Calculated properties

crystal, symmetry, system, functional, remark, result
tetragonal HfO₂ in P42/nmc with Y at 6.25% and Gd at 6.25% of the cation sites and O vacancies at 3.12% of the O sites for charge neutrality, -, "stress-free, one quasi-random Hf28Y2Gd2O62 cell", DFT (LDA), "the same calculation in r2SCAN+rVV10 missed its lab check; the tetragonal cell is distorted, and is tetragonal only on average", energy relative to the polar orthorhombic Pca2_1 phase -26.6 meV per formula unit
non-passivated (11-20) surface of 4H-SiC, -, "surface C atom (bonded to 3 Si, and to Si of the adsorbate; 0.1 Å above the adsorbate-free surface's top heavy atom) beside reacted SiMe3(NMe2) (split into C4H12NSi (on C and Si) and CH3 (on Si)), coverage 0.93 per nm²", r2SCAN+rVV10, other products may be lower, length of the shortest carbon–silicon bond 1.84 angstrom; C-Si bond length (max) 1.95 angstrom; C–Si(ads) bond length 1.88 angstrom
cubic NiGa (100), "Pm-3m, cubic", "17.3 Å slab, relaxed in the 1×1 cell, cut between atomic planes 1.44 Å apart, with Ga outermost on one side and Ni on the other, on the side cut with Ni outermost, for the Ga atom 1.23 Å below the outermost atom", DFT-r2SCAN, r2SCAN probably overstates the clean faces' magnetism, outward relaxation relative to the bulk-terminated position 0.05 angstrom; lateral displacement relative to the bulk-terminated position 0.00 angstrom; partial charge from Bader analysis 0.35 e; minimum Ga-Ni distance 2.379 angstrom
(100) face of ZrN with no adsorbed species, -, "recoil ejection of Zr from the surface, kick along the outward normal to the Zr atom, which has 5 Zr-N bonds to the surface and lies 0.14 Å below the highest atom, 0.84 nm² cell at 0 K", DFT-r2SCAN, not checked against measurements; the free atom's calculated spin isn't the real one's, vertical dissociation energy for removing a neutral zirconium atom at fixed geometry 9.71 eV
cubic calcium fluoride, -, "Ca monovacancy, net spin 1 μB at charge +1 and 0 μB at charge 0", DFT-r2SCAN, -, mass-weighted lattice relaxation ΔQ between the +1 and 0 charge states 4.42 amu^½ Å; maximum ionic displacement between the +1 and 0 charge states 0.65 angstrom
amorphous InGaO_x (In/Ga = 1/5), -, "O atom (bonded to 3 Ga at 1.86 to 1.95 Å) (the higher in coupling of 2 such), defect-free, quenched sample 7", DFT-r2SCAN, such values missed their lab check; a learned potential made the glass, electric quadrupole coupling constant C_Q of the O-17 nucleus 5.37 MHz; EFG asymmetry parameter η 0.38
theta-alumina, -, "Mg–Mg complex (Mg_{Al}–Mg_{Al}), charge 0, spin 1, on the Al site with 6 O at a mean 1.93 Å and the Al site with 6 O at a mean 1.93 Å, about Ci symmetry", PBEsol on HSE06 geometries, -, net spin magnetization summed over all Al sites -0.02 electrons; net spin magnetization summed over all Mg sites -0.01 electrons; net spin magnetization summed over all O sites 2.03 electrons
amorphous GaZnO_x (Ga/Zn = 5/1), -, "O atom (bonded to 3 Ga; 3.12 Å from the defect) at interstitial H (charge -1; as a hydroxyl; nearest metals Ga at 2.4 Å, Ga at 2.5 Å, Zn at 2.8 Å, Ga at 2.9 Å and Ga at 3.0 Å)", DFT-r2SCAN, "not checked against measurements; a learned potential made the glass; metals trap two of the electrons; includes a lasting rearrangement of the glass; without the cell's charged background, about 0.2 eV higher per unit of positive charge; with the core hole its sign may differ", initial-state O 1s binding energy relative to the average for oxygen in the defect-free film -0.24 eV; initial-state chemical shift of the O 1s XPS binding energy from the same atom's defect-free value -0.60 eV